Computed values

transition-state theory on rev-vdW-DF2//r2SCAN+rVV10 (no better than guessing on published processes) gives the initial uptake of MoOCl4 after the inhibitor butanal (100 Pa; a layer with a one-molecule gap in each cell wherever it stays) on bare TiN(100) surface versus an amorphous SiO2 surface with 4.1 OH per nm² (precursor gas at 10 Pa) (remark: this method missed its lab check on sticking probabilities; first steps on ideal surfaces, not a film's selectivity; one patch of a glass that a learned potential made; the slab has a lower form; this approach missed its lab check on selectivity; uptake on TiN(100) is rough) an orders of magnitude in uptake-rate ratio, TiN(100) over SiO2, at 250 °C of 2.3.